crystal, symmetry, system, functional, electronic DOS in a window of about ±0.2 eV centered on the Fermi energy [states/eV per atom], ΔE vs. the undeformed cell [meV/atom], τ [GPa]
Ti2MoNiSi4, No. 6, sheared by +4.5% between the [010] and [001] axes, PBEsol, 0.385, 13.37, 6.840